First-principles data

Compound	System	Theory	Remark	Base-10 logarithm of the dilute-gas permeability P in mol/(m s Pa) at 25 °C, median across 5 cells	Base-10 logarithm of the dilute-gas permeability P in mol/(m s Pa) at 200 °C, median across 5 cells	Base-10 logarithm of the dilute-gas permeability P in mol/(m s Pa) at 400 °C, median across 5 cells
OSG (SiCOH) with a Si-CH<sub>2</sub>-Si to Si-O-Si ratio of 1:3 (Si<sub>32</sub>C<sub>16</sub>O<sub>48</sub>H<sub>32</sub> cell)	one Ne atom	transition-state theory on r2SCAN+rVV10	not checked against measurements; the glass is a bond-switching model; uncertain by an order of magnitude or more; a real film may be far more permeable	-16.4	-15.2	-14.6